| Compound | Space group | System | Method | Defect formation energy [eV] |
|---|---|---|---|---|
| InBPSb | R3m, No. 160 | neutral vacancy on the phosphorus sublattice (VP), 28-atom cell, from the pure elements | PET-OMat-S (machine-learned potential) | 1.66 |